* LaRhIrSb2 (P4/nmm): r²SCAN log moment slope with log volume 2.10, hydrostatic bulk modulus 131 GPa